[RPBE] HfSnS4 [P2_1]: directional harmonic mean hole mass ⟨1/mh*⟩⁻¹ = 1.232 m0
[PET-MAD-S 1.6 (machine-learned potential)] zinc-blende copper monochloride, (110) face, t_film = 13.4 Å (remark: doubtful: the cells may differ in a second way, such as a distortion that only some of them made, so their differences needn't come from the stated change): γ_surf = -0.02 J m-2
[AM05] dhcp cobalt metal, (0001) face, t_film = 13.9 Å (remark: doubtful: it includes the strain energy of another functional's geometry): γ_surf = 2.79 J m-2 [experimental value: Co (Fm-3m): mean surface energy 2.282 J/m² (high temperature, near melting point)]
[r2SCAN meta-GGA] CrAs, (010) film, about 7 Å thick, with Sb for the outermost As: theoretical band gap = 0.00 eV
[GGA-PBE] TaVN [P4/nmm], (100) face, t_film = 6.1 Å: D(E) averaged from about 0.2 eV below to about 0.2 eV above EF = 0.964 states/eV per atom
[GGA-PBE] dipotassium hexafluorotitanate (K2TiF6) [P-3m1], (10-10) face, t_film = 5.0 Å: theoretical band gap = 4.76 eV
[GGA-PBE] AuCoAs2 [P-3m1], (10-10) face, t_film = 13.3 Å: D(E) averaged from about 0.2 eV below to about 0.2 eV above EF = 0.597 states/eV per atom
[PET-OMat-S+D3(BJ) (machine-learned potential)] InGa7Se8, sheet: formation energy from the elements = -0.48 eV per atom